Crystal & Space group & Case & Method & Remark & Result \\
\hline
orthorhombic Al3 Cu1 Ge2 Sc2 Y1 & Amm2 & - & PET-MAD-S 1.6 (machine-learned potential) & - & volume 17.9 Å³ per atom \\
(101) tetragonal La3 Sr1 Zn2 surface & P4/mmm & thickness t = 7.2 Å & r²SCAN & doubtful & N(E) within ~0.2 eV of E$_{F}$ 1.334 states/eV per atom \\
C14 Laves phase ScTc2 & P63/mmc & neutral Sc vacancy, 36-atom cell & PBEsol & - & N(E) within ~0.4 eV of E$_{F}$ 0.913 states/eV per atom \\
Al1 In1 Sc1 & - & (11$\bar{2}$0) surface slab, thickness ≈ 14 Å, Ga substituted for the outermost Al & optB88-vdW & - & N(E) within ~0.2 eV of E$_{F}$ 0.526 states/eV per atom \\